HSE06 on r2SCAN geometries run on amorphous multicomponent oxide with In, Ga and Zn cations in a mole ratio of 3:1:1, Zn atom (bonded to 4 O; 3.85 Å from the defect) at interstitial H (charge -1; as H on metal; nearest metals In at 1.9 Å, In at 1.9 Å, Ga at 2.7 Å, Zn at 3.0 Å and Zn at 3.0 Å) (remark: such values missed their lab check; a learned potential made the glass; usually not the lowest form at this charge; includes a lasting rearrangement of the glass; the sign means little, as η is near 1) finished: ⁶⁷Zn quadrupole coupling C_Q (eQV_zz/h) = 26.4 MHz
ωB97M-V//r2SCAN+rVV10 run on acetylacetone (enol) adsorbed on amorphous SiO2 with 2.1 OSiMe3 and 2.1 OH per nm², coverage 0.69 per nm², intact (remark: not checked against measurements; one small patch, and a learned potential made the glass; the surface is metastable, as it has a lower form; at best metastable, as a reacted form is lower in r2SCAN+rVV10) finished: adsorption energy E_ads (negative = exothermic) = -0.78 eV
r2SCAN+rVV10 run on clean (0001) facet of Ru, reaction Ru(EtCp)2 → C14H17Ru* + H* (by C-H scission; Ru(EtCp)2 = bis(ethylcyclopentadienyl)ruthenium) at a full inhibitor layer of hexamethyldisilazane (bound by SiMe3(NHSiMe3) → Si2C6H18N* + ½ H2; 1.9 per nm²), less one molecule per cell,, lateral cell area: 1.57 nm² (remark: other bonds change too) finished: reacting C···H separation at the transition state = 1.48 Å, reacting H···Ru separation at the transition state = 1.72 Å, reacting C···Ru separation at the transition state = 2.17 Å
DFT (r2SCAN) run on ordered Hf0.5Zr0.5O2 [Pc, monoclinic], N_O-V_O pair, ordered alloy, ground-state structure in each charge state (remark: the supercell may bias an open shell's anisotropy; not checked against measurements) finished: P_min (q = 0), lowest principal value of the elastic dipole tensor P_ij (P > 0 for expansion) = -3.2 eV, middle principal value of the elastic dipole tensor P_ij at q = 0 (positive = expands the crystal) = 0.8 eV, largest principal value of the elastic dipole tensor in charge state 0 (positive for lattice expansion) = 4.3 eV
hybrid DFT (HSE06) run on ferroelectric orthorhombic HfO2, V_Hf-H_i pair, lowest-energy configuration for each charge state (remark: not checked against measurements) finished: lowest diagonal component of the elastic dipole tensor in its principal axes, for charge state -1 and a Fermi level at the valence band edge (positive if it swells the crystal) = -1.7 eV, middle eigenvalue of the elastic dipole tensor, charge state -1, E_F at the valence band maximum (positive for lattice expansion) = 7.8 eV, maximum principal elastic dipole, charge -1, E_F − E_VBM = 0 (positive for expansion) = 15.1 eV
r2SCAN-D4//PBE0-D3(BJ) run on gaseous Co(dmp)2, dmp: 3-dimethylaminopropyl (remark: a ground state's spin is unsure) finished: energy of the quartet relative to the doublet = 24.9 kJ/mol
ωB97M-V//ωB97X-D3(BJ) run on product complex of the gas-phase ligand exchange Nb((CH3)3CN)(N(CH3)2)3 + SiH2Cl2 → Nb((CH3)3CN)(N(CH3)2)2Cl + SiH2ClN(CH3)2, spin multiplicity 1 (remark: not checked against measurements) finished: enthalpy at 298 K with respect to the infinitely separated reactants = -147.3 kJ mol⁻¹
ωB97M-V//r2SCAN+rVV10 run on Si(111), with one H on each top Si atom, etch step (*Si)3SiH + CF2(g) → (*Si)2SiH-CF2-*Si (CF2 inserting into the Si-Si back bond), 1.15 nm² cell (remark: not checked against measurements) finished: adsorption energy of the reactant in the initial state, negative when bound = -0.12 eV, energy of reaction, separated reactants to product = -1.14 eV
PBEsol on HSE06 geometries run on rutile SnO2 [P42/mnm, tetragonal], Si_Sn, charge +1, spin 1/2, about C2v symmetry, nucleus: Sn with 6 O at 2.06 to 2.11 Å, 4.85 Å from the atom with the most spin finished: Voronoi atomic spin population ρ = -0.001 electrons
ωB97M-V//r2SCAN+rVV10 run on hydroxylated (001) surface of anatase TiO2, bearing 4.7 terminal OH groups per square nanometre, reaction O-H* + TiCl4 → O-TiCl3* + HCl (first ligand exchange), 1.28 nm² slab cell (remark: not checked against measurements) finished: reaction energy at the most stable site found, from separated reactants to separated products = -0.60 eV
PBEsol ΔSCF on r2SCAN+rVV10 geometries run on amorphous InGaZnO4 with 6.9 OH groups/nm², surface Ga atom (bonded to 4 O, and to N of the adsorbate; 0.8 Å below the adsorbate-free surface's top heavy atom) beside intact adsorbed Zr(NMe2)4, surface coverage 0.86 nm⁻² (remark: its lab check passed, but had no case like this; one small patch, and a learned potential made the glass; the surface is metastable, as it has a lower form; at best metastable, as a reacted form is lower) finished: gallium 2p3/2 core-electron binding energy shift (ΔCEBE) from the same level in the substrate = 0.03 eV
CCSD(T) with measured sublimation enthalpies and rev-vdW-DF2's formation energy of the solid run on reaction Ir(acac)(CO)2(g) + 2 AlI3(g) → IrAl(s) + Al(acac)I2(g) + 2 CO(g) + 2 I2(g), acac: acetylacetonate finished: enthalpy change of the reaction at 298 K = 0.80 eV
ωB97X-D3(BJ) run on gaseous TiF(NMe2), name: (dimethylamido)fluorotitanium finished: zero-point energy E_ZP = 2.266 eV
HISS run on zincblende InP [F-43m, cubic], V_In, spin state with total moment 1 μB for defect charge -2 and 0 μB for defect charge -3 finished: mass-weighted atomic displacement between the relaxed -2 and -3 charge states = 4.71 amu^½ Å, max. atomic displacement, -2/-3 = 0.44 Å
ωB97M-V//ωB97X-D3(BJ) run on the gas-phase dissociative electron attachment e⁻ + SnMe3Br → SnMe3 + Br⁻ (remark: not checked against measurements) finished: thermodynamic energy threshold E_thr at 0 K = 0.42 eV
CCSD(T)//ωB97X-D3(BJ) run on gaseous GaCl3(CO), name: carbonyltrichlorogallium (remark: not checked against measurements) finished: vertical ionization energy = 11.64 eV, adiabatic ionization energy = 10.90 eV, E(neutral) − E(anion) with both at the neutral equilibrium geometry = 0.01 eV, adiabatic electron affinity E_ea = 1.76 eV, vertical electron detachment energy of the anion = 2.92 eV